First-principles data

wet-chemical oxidation of the Ge–Ge bond in the germanium model GeH2(GeH3)-GeH3 with aqueous H2O2 as the oxidant, concerted oxidation with 3 additional explicit waters, etchant concentration 1 mol L⁻¹ / ωB97M-V/SMD//B3LYP-D4 (remark: this method missed its lab check; probably too high, as this functional overestimates saddles with a long O-O bond) / Gibbs energy of the transition state relative to the separated reactants (2 Ge-O bonds form, Ge-Ge breaks, O-O breaks and 4 H transfers, 25 °C) 179.5 kJ/mol
clean C54-TiSi2(001), reaction [C5H4N]* + MoO2Cl2 → Cl* + [C5H4N]MoO2Cl* at a full inhibitor layer of pyridine (bound by pyridine → C5H4N* + H*; 3.8 per nm²), at a gas pressure of 10 Pa, in a 1.57 nm² simulation cell / transition-state theory on optB88-vdW//r2SCAN+rVV10 (remark: not checked against measurements; from a constrained structure, not a true saddle; the adsorbed precursor is ionized, so this holds only at about one per cell; the product can fall back, so it assumes a further step that takes 1 s; the slab has a lower form; with estimated vibrations) / log10(net TOF / s⁻¹) at 250 °C, without competing reactions -12.2 / log10(net TOF / s⁻¹) at 400 °C, without competing reactions -12.5 / log10(net TOF / s⁻¹) at 550 °C, without competing reactions -12.8
near-interfacial V_O in an amorphous Al2O3/InGaZnO4 bilayer, both layers amorphous, 2.4 Å into the amorphous InGaZnO4 from interface 1, total charge +2, reaction: H in the O vacancy + H on a nearby anion → the vacancy + H2 / HSE06 (remark: one path at one site in one model; not checked against measurements) / reverse barrier 0.26 eV
transition state 1 in the aqueous-phase Sc–O scission of the Sc2O3 model cluster ScF2(H2O)-OSc(OH)2(H2O) by HF, 3 further explicit waters, etchant at 1 mol/L, a path on which the metal first binds the new group; at this point: Sc-F forms / ωB97M-V/SMD//B3LYP-D4 / Sc-O Wiberg bond order (bond to the leaving group) 0.49 / partial charge on the central Sc from IAO population analysis 1.50 e / IAO partial charge of the leaving oxygen atom -0.84 e / WBI(Sc–F, forming) 0.08